formula, system, method, remark, result
"initially bare monoclinic HfO2(-111), then modified (added HF: 0.8 per nm²)", "recoil ejection of Hf from the surface, kick along the outward normal to the Hf atom, which has 6 Hf-O and 1 Hf-F bonds to the surface and lies 1.71 Å below the highest atom, 1.31 nm² cell at 0 K", PBEsol on r2SCAN geometries, not checked against measurements, neutral Hf removal energy at frozen geometry 25.88 eV
H/Si(100)-(2×1) (1 H per dimer atom) + HF (5.1 nm⁻²), "recoil ejection of H from the surface, kick along the outward normal to the H atom, which has 1 H-Si bond to the surface and is outermost, 1.18 nm² cell at 0 K", r2SCAN+rVV10 on r2SCAN geometries, the same calculation in r2SCAN missed its lab check on differences between elements' cohesive energies, neutral H removal energy at frozen geometry 3.86 eV
Cl-modified Al(111) (7.3 Cl nm⁻² added to the bare surface), "recoil ejection of AlCl2 from the surface, kick along the outward normal to the group AlCl2 as a whole, which has 2 Al-Cl bonds to the surface and whose Al lies 2.07 Å below the highest atom, 0.83 nm² cell at 0 K", r2SCAN, this method missed its lab check on differences between elements' cohesive energies, unrelaxed removal energy of neutral AlCl2 (all atoms fixed) 4.18 eV
"initially bare Mo(100), then modified (added S: 1.3 per nm²)", "recoil ejection of S from the surface, kick along the outward normal to the S atom, which has 5 S-Mo bonds to the surface and is outermost, 0.79 nm² cell at 0 K", RPBE on r2SCAN geometries, the same calculation in r2SCAN missed its lab check on differences between elements' cohesive energies, neutral S removal energy at frozen geometry 6.30 eV